Q: What does DFT (r2SCAN) give for an O atom (neighbours Ga at 1.76 Å (which has 4 O), Ga at 1.84 Å (4 O), Ga at 2.31 Å (5 O); 2.77 Å from the defect) at an O vacancy (charge +2; the missing O was bonded to 3 Ga; nearest metals Ga at 2.1 Å, Ga at 2.4 Å, Ga at 3.0 Å, Ga at 3.2 Å and Ga at 3.5 Å) in amorphous Ga2O3 (remark: such values missed their lab check; a learned potential made the glass; the structure isn't a minimum in HSE06; includes a lasting rearrangement of the glass)?
A: The NQCC C_Q for ¹⁷O is -4.70 MHz and the EFG tensor asymmetry is 0.89.

Task: estimate the ωB97M-V//PBE0-D3(BJ) result for the gas-phase reaction SnCl3(hfac) → SnCl3 + hfac (hfac: hexafluoroacetylacetonato) (remark: not checked against measurements).
Answer: bond dissociation enthalpy at 298 K 294.5 kJ/mol, G(products) − G(reactants) at 298 K and 1 bar 232 kJ/mol, G(products) − G(reactants) at 500 K and 1 bar 187 kJ/mol and G(products) − G(reactants) at 700 K and 1 bar 143 kJ/mol

Q: What does ωB97M-V//ωB97X-D3(BJ) give for gaseous Mo(OH) (name: hydroxomolybdenum)?
A: The ground-state multiplicity is 6.

Q: What does a collision-limit estimate on ωB97M(2)//PBE0-D3(BJ) give for the gas-phase reaction TaCl4(OMe) → TaCl4 + OMe (remark: not checked against measurements)?
A: The upper limit of log10 k∞ (k∞ in s⁻¹) at 200 °C is -24.9, the upper limit of log10 k∞ (k∞ in s⁻¹) at 300 °C is -17.3 and the upper limit of log10 k∞ (k∞ in s⁻¹) at 400 °C is -11.9.